{"formula": "tetragonal Ca1 O24 Pb7 Ti8", "sg": "#99", "xc": "B3LYP", "net spin moment [Bohr magnetons per atom]": 0.00}
{"formula": "monoclinic Co2 In5 Sc2 Zr2", "sg": "#10", "xc": "r2SCAN", "net spin moment [Bohr magnetons per atom]": 0.00}